Q: What does r2SCAN+rVV10 give for As2 Au4 Sr3 in C2/m, #12?
A: The number of 5d electrons per gold atom in filled states is 9.8, the EF-referenced center of mass of the occupied Au 5d partial DOS is -4.51 eV, the number of 4s electrons per arsenic atom in filled states is 1.8, the EF-referenced center of mass of the occupied As 4s partial DOS is -10.85 eV, the number of 4p electrons per arsenic atom in filled states is 4.4 and the EF-referenced center of mass of the occupied As 4p partial DOS is -2.69 eV.